With r2SCAN+rVV10, we obtain for tetragonal LiBiMgO$_{4}$ (P4$_{1}$22, no. 91) an enthalpy of formation of -1.83 eV per atom.
With hybrid DFT (HSE06), we obtain for CaCe2UO8 (I4/mmm) an atomic volume of 12.6 A^3/atom.
With r2SCAN+rVV10, we obtain for Mg2ZnTeSe2 (Imm2) an enthalpy of formation of -1.11 eV per atom.
With DFT (r2SCAN), we obtain for hexagonal SrPtZn (P6$_{3}$/mmc, no. 194) an average energy of a set of vacancies of 1.36 eV.